{"compound": "cementite-type tricobalt carbide", "method": "r²SCAN", "states at the Fermi level [per eV per atom]": 0.82}
{"compound": "La7Ir3", "space_group": "P63mc", "method": "r²SCAN", "states at the Fermi level [per eV per atom]": 1.05}
{"compound": "Hf3Fe2Zn3", "space_group": "P-62m", "method": "r²SCAN", "states at the Fermi level [per eV per atom]": 0.54}
{"compound": "VNi8B2", "space_group": "C2/m", "method": "r²SCAN", "states at the Fermi level [per eV per atom]": 0.56}
{"compound": "Th2Zn17-type Sm2Zn17", "method": "r²SCAN", "states at the Fermi level [per eV per atom]": 0.20}
{"compound": "Mg2Rh2Ge3", "space_group": "C2/m", "method": "r²SCAN", "states at the Fermi level [per eV per atom]": 0.30}
{"compound": "CeYTe6", "space_group": "Amm2", "method": "r2SCAN+rVV10", "states at the Fermi level [per eV per atom]": 0.32}
{"compound": "Hf2MnRu", "space_group": "Fm-3m", "method": "r²SCAN", "states at the Fermi level [per eV per atom]": 0.54}
{"compound": "YZr2Co9", "space_group": "R-3m", "method": "r²SCAN", "states at the Fermi level [per eV per atom]": 1.07}
{"compound": "Sr2Mg3Au4Al", "space_group": "P-4m2", "method": "r²SCAN", "states at the Fermi level [per eV per atom]": 0.43}
{"compound": "Sc5Ga2Sb", "space_group": "I4/mcm", "method": "r²SCAN", "states at the Fermi level [per eV per atom]": 0.83}
{"compound": "ordered La4Sb2.5As0.5", "space_group": "I-4", "method": "r2SCAN+rVV10", "states at the Fermi level [per eV per atom]": 1.11}
{"compound": "Fe2Ni6Ge", "space_group": "C2/m", "method": "r²SCAN", "states at the Fermi level [per eV per atom]": 0.73}
{"compound": "TiNbMoAl", "space_group": "F-43m", "method": "r²SCAN", "states at the Fermi level [per eV per atom]": 0.13}
{"compound": "Gd3Ru2Ge3", "space_group": "Cmcm", "method": "r²SCAN", "states at the Fermi level [per eV per atom]": 0.44}
{"compound": "HfReSi2", "space_group": "Pbam", "method": "r²SCAN", "states at the Fermi level [per eV per atom]": 0.48}
{"compound": "ScMg2Ru", "space_group": "P4mm", "method": "r²SCAN", "states at the Fermi level [per eV per atom]": 0.45}
{"compound": "Ba2IrSi", "space_group": "R3m", "method": "r2SCAN+rVV10", "states at the Fermi level [per eV per atom]": 0.84}
{"compound": "HgSn2Bi2", "space_group": "C2/m", "method": "r2SCAN+rVV10", "states at the Fermi level [per eV per atom]": 0.48}
{"compound": "YSc2Ru3", "space_group": "P4/mmm", "method": "r²SCAN", "states at the Fermi level [per eV per atom]": 0.77}
{"compound": "Sc5CoGa2", "space_group": "Pbam", "method": "r²SCAN", "states at the Fermi level [per eV per atom]": 0.44}
{"compound": "Y3FeSe", "space_group": "P21/m", "method": "r²SCAN", "states at the Fermi level [per eV per atom]": 0.52}
{"compound": "CaRh6SiAs3", "space_group": "P-6m2", "method": "r²SCAN", "states at the Fermi level [per eV per atom]": 0.43}
{"compound": "Y2AgHg", "space_group": "Fm-3m", "method": "r²SCAN", "states at the Fermi level [per eV per atom]": 0.75}